{"formula": "Th3RuAl3Si2", "sg": "No. 189", "xc": "r²SCAN", "formation energy [eV/atom]": -0.67}
{"formula": "TlCrS2", "sg": "No. 160", "xc": "HSE06+D3", "formation energy [eV/atom]": -0.93}
{"formula": "cubic NiO", "xc": "r²SCAN", "formation energy [eV/atom]": -1.17, "measured": "formation enthalpy = -239.7 kJ/mol, or -1.242 eV/atom (rocksalt, 298 K)"}
{"formula": "Cs2PdF5", "sg": "No. 123", "xc": "r²SCAN", "formation energy [eV/atom]": -2.37}
{"formula": "KBaTaO4", "sg": "No. 107", "xc": "r²SCAN", "formation energy [eV/atom]": -2.98}
{"formula": "Cs2(ClO4)Br", "sg": "I-42m", "xc": "r²SCAN", "formation energy [eV/atom]": -0.98}
{"formula": "RhIr3B", "sg": "No. 156", "xc": "r²SCAN", "formation energy [eV/atom]": -0.10}
{"formula": "ThAuSi", "sg": "P-6m2", "xc": "r²SCAN", "formation energy [eV/atom]": -0.85}
{"formula": "Tl2ZnCl4", "sg": "P21/c", "xc": "r2SCAN+rVV10", "formation energy [eV/atom]": -1.33}
{"formula": "Cs2LuF5", "sg": "No. 38", "xc": "PBE0", "formation energy [eV/atom]": -3.52}
{"formula": "Y2AuIn", "sg": "No. 225", "xc": "r²SCAN", "formation energy [eV/atom]": -0.73}
{"formula": "ZrCrSi", "sg": "No. 62", "xc": "r²SCAN", "formation energy [eV/atom]": -0.63}